Calculated properties

formula, space group, theory, result
Zr2As, Pnma, DFT (r2SCAN), modulus of rigidity (G) 67.1 GPa; Young's modulus of elasticity 171 GPa; negative ratio of transverse to axial strain 0.28; volumetric mass density 7.15 g/cm³; incompressibility K 129 GPa; Ranganathan–Ostoja-Starzewski anisotropy index 0.54
Er2Te5O13, P-1, r2SCAN+rVV10, average Bader volume per Er atom 12.3 Å³; average Bader volume per Te atom 17.5 Å³; average Bader volume per O atom 14.1 Å³
HfInCuSe4, Imma, DFT (r2SCAN), density-of-states mass of conduction electrons 0.29 m0; N_c at 300 K 3.9e+18 cm^-3; energy separation to the next conduction band 0.34 eV; effective hole mass 0.56 m0; hole DOS mass m_dh 0.84 m0; valence band effective density of states N_v at 300 K 1.9e+19 cm^-3
InCo3La3, Cmcm, DFT (r2SCAN), EFG V_zz (In) 4.12 ×10²¹ V/m²; electric field gradient asymmetry η at the indium nucleus 0.73; absolute value of eQV_zz/h at the indium nucleus 76.8 MHz; highest nuclear quadrupole resonance frequency of indium 12.2 MHz